Formula	Space group	System	Method	Result
monoclinic Al₃ZnSr₂	Cm	-	r²SCAN	E_form -0.29 eV/atom
orthorhombic RhTaP	Pnma	-	GGA-PBEsol	bulk modulus B0 269 GPa
tetragonal RuMoNb₆	I4/mmm	-	r²SCAN	electrical resistivity of a square nanowire 8 nm wide at 300 K (r2SCAN, with any SOC correction) 14.6 uOhm cm; Drude momentum relaxation time of electrons at 300 K in r2SCAN, with any spin-orbit coupling correction included 13.4 fs; ρph(77 K) from Ziman's formula (r2SCAN, with any SOC correction) 0.97 uOhm cm; plasma energy ħω_p (r2SCAN) 6.85 eV; r2SCAN phonon-limited temperature coefficient of resistivity α at 300 K with any correction for spin-orbit coupling 0.373 % per K; resistivity along the most resistive direction divided by that along the least resistive (r²SCAN, any spin-orbit correction included) 1.47
monoclinic AlCuSeS	Cc	temperature: 600, bands: hse06, carriers: holes, doping: 19	r2SCAN's bands fitted to HSE06's (with spin-orbit coupling)	electronic band gap used (HSE06 hybrid functional, spin-orbit effects included) 2.69 eV
CsCl-type RhSm	-	(2 2 1) face	r²SCAN	surface energy γ 1.28 J m⁻²
cuspidine-type Ga₂La₄O₉	-	-	r²SCAN	shear modulus 49 GPa; elastic modulus (E) 129 GPa
Sr3In2Ge	Cmcm	-	r²SCAN	E_form -0.62 eV/atom
monoclinic Mg₃SeS₂	Cc	(1 3 3̄) face	r²SCAN	surface energy γ 0.62 J m⁻²
monoclinic CdCu₂GeSe₃S	Cm	-	r²SCAN	shear modulus 26 GPa; elastic modulus (E) 69 GPa
monoclinic Pt₂CuS₄	P2/m	-	HSEsol	theoretical smallest direct gap 1.41 eV; crystallographic density Dx 7.91 g/cc; formation energy ΔEcp relative to the most competing phases -19 meV per atom
hexagonal Al₃Sr₂Ge	P6̄m2	-	r²SCAN	bulk modulus B0 46 GPa
cubic Pt₃OsSc₄	Im3̄m	-	r²SCAN	magnetic moment 0.00 μB/atom
rhombohedral Mn₄KSe₈	R3̄m	-	r²SCAN	theoretical energy band gap 0.00 eV
monoclinic FeCa₂SbO₆	P2₁/m	-	r²SCAN	bulk modulus B0 165 GPa
orthorhombic MgCa₃H₂	Cmcm	-	r²SCAN	crystallographic density Dx 1.66 g/cc; formation energy ΔEcp relative to the most competing phases 27 meV per atom; cohesive energy per atom 2.45 eV/atom; electronic DOS g(EF) 0.50 per eV per atom
monoclinic Ti₃LiO₆	C2/c	(0 2 3) face	r²SCAN	surface energy γ 0.98 J m⁻²